Calculated properties

Q: What does transition-state theory on r2SCAN+rVV10 give for bis(ethylcyclopentadienyl)ruthenium adsorbed on a full inhibitor layer of butylphosphonic acid (bound by BuPO3H2 + OH* → PC4H10O3* + H2O; 3.4 per nm²) on amorphous SiO2 with 4.1 OH per nm² (1.45 nm² cell, gas at 10 Pa) (remark: not checked against measurements; one patch of a glass that a learned potential made; the slab has a lower form; with estimated vibrations)?
A: The log10 of the equilibrium fractional coverage by the intact molecule at 250 °C, ignoring reactions is -7.8.

Task: estimate the transition-state theory on ωB97M-V//r2SCAN+rVV10 result for bis(2,4-dimethylpentadienyl)ruthenium adsorbed on a full inhibitor layer of acetic acid (bound by AcOH + NH2* → C2H3O2* + NH3; 4.3 per nm²) on a-Si3N4 with 4.3 NH2/nm² and 4.3 NH/nm² (1.16 nm² cell, gas at 10 Pa) (remark: not checked against measurements; one patch of a glass that a learned potential made; the slab has a lower form; with estimated vibrations).
Answer: log10 of the equilibrium fractional coverage by the intact molecule at 250 °C, ignoring reactions -6.7